As-site Mn (Mn_{As}) in cadmium diarsenide in I4₁22 (1/16 substitution) was studied in HSE06, where its theoretical electronic gap between occupied and empty levels equals 0.198 eV, its cell spin magnetic moment equals 4 μ_B and its maximum site-projected spin moment equals 4.082 μ_B.
Within PBEsol, neutral F at an interstitial site (Fᵢ) in Ga₇P₃As₂Sb₂ in Cm (simulation box of 42 atoms) is found to have a theoretical electronic gap between occupied and empty levels of 0.000 eV.
Y-site Zr (Zr_{Y}) in YCuSe₂ in P2₁/c (1/8 substitution) was studied in HISS, where its theoretical electronic gap between occupied and empty levels equals 1.389 eV, its cell spin magnetic moment equals 1 μ_B and its maximum site-projected spin moment equals 0.702 μ_B.
Bi substituting for Te in Cd3HgTe4 in I-42m (1 in 16) was studied in DD-RSH-CAM, where its theoretical electronic gap between occupied and empty levels equals 0.000 eV and its maximum site-projected spin moment equals 0.256 μ_B.
The neutral Mg self-interstitial (Mgᵢ) in MgGeNb₂O₈ in Cm (simulation box of 36 atoms) was studied in HSE06, where its theoretical electronic gap between occupied and empty levels equals 1.332 eV.
Rb2NaCuF6 in Fm-3m was studied in DD-r2SCANH, where its theoretical electronic gap between occupied and empty levels equals 6.866 eV and its maximum site-projected spin moment equals 1.351 μ_B.
Within PBEsol, a neutral missing P atom (V_{P}) (next to 3 Al and 1 Ga) in Ga₂Al₂NP₃ in R3m (simulation box of 32 atoms) is found to have a theoretical electronic gap between occupied and empty levels of 0.000 eV.
Within r2SCAN, Cu-site Rh (Rh_{Cu}) in stannite-type copper zinc tin selenide (1/8 substitution) (remark: doubtful: the moment doesn't fit the electron count, so bands are partly filled on this k-mesh) is found to have a theoretical electronic gap between occupied and empty levels of 0.000 eV.
A neutral missing Ge atom (V_{Ge}) (next to 2 Ge and 2 Si) in Ge₂Si₃ in Imma (simulation box of 50 atoms) was studied in GFN1-xTB (tight binding), where its theoretical electronic gap between occupied and empty levels equals 0.000 eV.
Bi substituting for As (8-fold site) in NbAs2 in C2/m (1 in 24) was studied in HSE06, where its theoretical electronic gap between occupied and empty levels equals 0.000 eV.
Within HSE06+D3(BJ), Se-site I (I_{Se}) (6-fold site) in Sb₂SeTe₂ in P1̄ (1/6 substitution) is found to have a theoretical electronic gap between occupied and empty levels of 0.000 eV.
The neutral In self-interstitial (Inᵢ) in InCuFe₂Se₄ in I4̄2m (simulation box of 32 atoms) was studied in HSE03, where its theoretical electronic gap between occupied and empty levels equals 0.067 eV, its cell spin magnetic moment equals 1 μ_B and its maximum site-projected spin moment equals 3.502 μ_B.